First-principles data

At the r²SCAN level, Ni at the Ti position in tetragonal PbTiO3 shows a net atomic charge of Ni from Bader analysis, defect charge state +1 of 1.47 e and a net atomic charge of Ni from Bader analysis, defect charge state -2 of 1.30 e.
According to r²SCAN, Ni at the Si position in hafnon (HfSiO4) (remark: this charge state isn't settled) has a net atomic charge of Ni from Bader analysis, defect charge state +2 of 1.58 e, a net atomic charge of Ni from Bader analysis, defect charge state +1 of 1.59 e and a net atomic charge of Ni from Bader analysis, defect charge state 0 of 1.55 e.
According to r2SCAN+rVV10, a Ni interstitial in ordered AlSb0.5As0.5 [P-4m2] (an ordered alloy) has a net atomic charge of Ni from Bader analysis, defect charge state +2 of 0.24 e, a net atomic charge of Ni from Bader analysis, defect charge state +1 of -0.36 e and a net atomic charge of Ni from Bader analysis, defect charge state 0 of -0.52 e.